DFT results

At the r²SCAN+rVV10 level, a loss peak (mostly the O-H stretch of weakly hydrogen-bonded OH bonded to Si; the lower in wavenumber of 2 such) in the infrared difference spectrum (after less before, reacting groups only, field normal to the surface, 20 cm-1 line width) of the step O-H* + InMe3 → O-InMe2* + CH4 on α-cristobalite SiO2(101) with 4.9 single silanols per nm² (1.6 nm² cell) (remark: such values missed their lab check in r2SCAN+rVV10; the product may have lower forms) shows a harm. freq. of 3697 cm^-1.